DFT results

Q: What does optB88-vdW//rev-vdW-DF2 give for I loss from Ta(NH2)I4* to give Ta(NH2)I3* and I* on the N-terminated (10-11) facet of epsilon-TaN (remark: the same calculation in rev-vdW-DF2 missed its lab check)?
A: The activation barrier from the adsorbed reactant is 0.05 eV.

Q: What does r2SCAN+rVV10//rev-vdW-DF2 give for the reaction Ru(C2H5)Cp(CO)2* → Ru(cyclo[CCHCHCHCH])(C2H5)(CO)2* + H* on Ru(10-15) precovered with 1.8 (Cp) per nm² (periodic surface cell of 1.69 square nanometres) (remark: the same calculation in rev-vdW-DF2 missed its lab check on clean surfaces' barriers)?
A: The activation barrier from the adsorbed reactant is 0.06 eV and the energy of the transition state relative to the gas-phase reactant is -3.49 eV.

Task: estimate the r2SCAN+rVV10//rev-vdW-DF2 result for the reaction AlH2(N(CH3)2)* → AlH2* + N(CH3)2* on Al/Cu-terminated θ-CuAl2(101) (remark: the same calculation in rev-vdW-DF2 missed its lab check).
Answer: activation barrier from the adsorbed reactant 0.79 eV and energy of the transition state relative to the gas-phase reactant -1.59 eV

Task: estimate the rev-vdW-DF2 result for Si2Cl6* → SiCl2SiCl3* + Cl* on Si-terminated C54-TiSi2(111) with preadsorbed CH3 at 8.8 nm⁻² (periodic surface cell of 1.36 square nanometres) (remark: this method missed its lab check on clean surfaces' barriers; the surface itself rearranges; may include a further rebuilding of the surface; the barrier may be too low, as DFT didn't follow the whole path).
Answer: activation barrier from the adsorbed reactant 1.47 eV and energy of the transition state relative to the gas-phase reactant 1.04 eV